Computed values

When tetragonal AgCuCdSnS4 (space group I-4, #82) is calculated with DFT (r2SCAN), the formation energy is -0.49 eV/atom.
When hexagonal V2RuN (vanadium ruthenium nitride) (space group P6_3/mmc, #194) is calculated with DFT (r2SCAN), the formation energy is -0.81 eV/atom.
We ran DFT (r2SCAN) on hexagonal Mn3Sn and found that its formation energy is -0.04 eV/atom.
When cubic PdSbSe (space group P2_13, #198) is calculated with DFT (r2SCAN), the formation energy is -0.44 eV/atom.